{"compound": "reaction Ru(PhEt)(chd)* → Ru(cyclo[C(CH2CH2)CHCHCHCHCH])(chd)* + H* on Ru(10-15) precovered with 1.2 PhEt per nm²", "system": "1.69 nm² cell, PhEt: ethylbenzene, chd: 1,3-cyclohexadiene", "method": "rev-vdW-DF2", "remark": "this method missed its lab check on clean surfaces' barriers; an adsorbate's ring lies on the surface, and has nearly left its metal", "activation barrier from the adsorbed reactant [eV]": 0.98}
{"compound": "the reaction Ni(dmap)2* → Ni(CH3N(CH3)CHCH(CH3)O)(dmap)* + H* on Ni/Si-terminated NiSi(111) precovered with 2.6 H per nm²", "system": "1.54 nm² cell, dmap: 1-dimethylamino-2-propoxide", "method": "optB88-vdW//rev-vdW-DF2", "remark": "the same calculation in rev-vdW-DF2 missed its lab check on clean surfaces' barriers; further bonds break past the saddle", "activation barrier from the adsorbed reactant [eV]": 2.16, "energy of the transition state relative to the gas-phase reactant [eV]": -1.98}
{"compound": "the reaction Ti(cyclo[CCHCHCHCH])(N(CH3)2)3* → Ti(N(CH3)2)3* + cyclo[CCHCHCHCH]* on Si/Ti-terminated C54-TiSi2(131) (axes a < b < c)", "method": "rev-vdW-DF2", "remark": "this method missed its lab check; an adsorbate's ring lies on the surface, and has nearly left its metal; the barrier may be too low, as DFT didn't follow the whole path", "activation barrier from the adsorbed reactant [eV]": 0.56}
{"compound": "the reaction SiH3N(CH3)2* → SiH2N(CH3)2* + H* on Si-terminated tetragonal MoSi2(112) precovered with 1.8 C6H6 per nm²", "system": "1.65 nm² cell", "method": "rev-vdW-DF2", "remark": "this method missed its lab check on clean surfaces' barriers; an adsorbed state may be short-lived; the barrier may be too high, as the path starts above the reactants' lowest state", "activation barrier from the adsorbed reactant [eV]": 0.68}
{"compound": "the reaction HMe-amd* → Me-amd* + H* on Al-terminated NiAl(100)", "system": "HMe-amd: N,N'-dimethylacetamidine, Me-amd: N,N'-dimethylacetamidinate", "method": "optB88-vdW//rev-vdW-DF2", "remark": "the same calculation in rev-vdW-DF2 missed its lab check", "activation barrier from the adsorbed reactant [eV]": 1.04, "energy of the transition state relative to the gas-phase reactant [eV]": -2.25}
{"compound": "the reaction Al(C2H5)Cl2* → AlCl2* + C2H5* on Al/Cu-terminated θ-CuAl2(101)", "method": "optB88-vdW//rev-vdW-DF2", "remark": "the same calculation in rev-vdW-DF2 missed its lab check", "activation barrier from the adsorbed reactant [eV]": 0.87, "energy of the transition state relative to the gas-phase reactant [eV]": -0.67}
{"compound": "the reaction cyclo[CH(CH3)CH2N(CH3)2SiHO]* → SiHOCH(CH2N(CH3)2)(CH3)* on Ni(111)", "method": "r2SCAN+rVV10//rev-vdW-DF2", "remark": "the same calculation in rev-vdW-DF2 missed its lab check; only an estimate, as no saddle converged", "activation barrier from the adsorbed reactant [eV]": 0.40}
{"compound": "SiHCH3* → CH3* + SiH* on Si-terminated Mo5Si3(110)", "method": "optB88-vdW//rev-vdW-DF2", "remark": "the same calculation in rev-vdW-DF2 missed its lab check", "activation barrier from the adsorbed reactant [eV]": 1.58}
{"compound": "reaction Me-amd* → CH3CNCH3* + CH3N* on Al/Cu-terminated η2-CuAl(001) (axes b < c < a)", "system": "Me-amd: N,N'-dimethylacetamidinate", "method": "rev-vdW-DF2", "remark": "this method missed its lab check; a much lower path may exist", "activation barrier from the adsorbed reactant [eV]": 1.28}
{"compound": "reaction Al(iPr-amd)Cl* → Al(iPr-amd)* + Cl* on Al-terminated Ni2Al3(10-11)", "system": "iPr-amd: N,N'-diisopropylacetamidinate", "method": "optB88-vdW//rev-vdW-DF2", "remark": "the same calculation in rev-vdW-DF2 missed its lab check", "activation barrier from the adsorbed reactant [eV]": 1.09}
{"compound": "*CCCHCO → *CCHCC + *O over Ir(100)", "method": "RPBE//rev-vdW-DF2", "activation barrier from the adsorbed reactant [eV]": 1.48}
{"compound": "H elimination from adsorbed Rh(hfac)(CO)2, Rh(hfac)(CO)2* → Rh(CF3C(O)CC(CF3)O)(CO)2* + H*, on Rh(211) at an Si precoverage of 4.5 nm⁻²", "system": "1.78 nm² cell, hfac: hexafluoroacetylacetonate", "method": "optB88-vdW//rev-vdW-DF2", "remark": "the same calculation in rev-vdW-DF2 missed its lab check on clean surfaces' barriers", "activation barrier from the adsorbed reactant [eV]": 0.99, "energy of the transition state relative to the gas-phase reactant [eV]": -2.34}
{"compound": "elementary step AlClF2* → AlF2* + Cl* at the Al/Ru-terminated (110) surface of RuAl", "method": "r2SCAN+rVV10//rev-vdW-DF2", "remark": "the same calculation in rev-vdW-DF2 missed its lab check; the slab's lower magnetic state isn't used", "activation barrier from the adsorbed reactant [eV]": 0.12, "energy of the transition state relative to the gas-phase reactant [eV]": -2.15}
{"compound": "SiH2OC(CH3)(CHC(CH3)(O))(a) → acac(a) + SiH2(a) on CoSi2 (110) with Co/Si termination", "system": "acac: acetylacetonate", "method": "r2SCAN+rVV10//rev-vdW-DF2", "remark": "the same calculation in rev-vdW-DF2 missed its lab check", "activation barrier from the adsorbed reactant [eV]": 1.14}
{"compound": "the reaction Mo(PF3)3* → Mo(PF3)2* + PF3* on Mo/N-terminated β-Mo2N(001)", "method": "rev-vdW-DF2", "remark": "this method missed its lab check; an earlier saddle may be higher; further bonds break past the saddle", "activation barrier from the adsorbed reactant [eV]": 0.32}
{"compound": "loss of one H atom from adsorbed CH3CH2OH to the Mo(110) surface, leaving CH2CH2OH* and H*, at a C6H6 precoverage of 1.7 per nm²", "system": "1.75 nm² cell", "method": "optB88-vdW//rev-vdW-DF2", "remark": "the same calculation in rev-vdW-DF2 missed its lab check on clean surfaces' barriers", "activation barrier from the adsorbed reactant [eV]": 0.75, "reverse activation barrier from the separately adsorbed products [eV]": 1.21}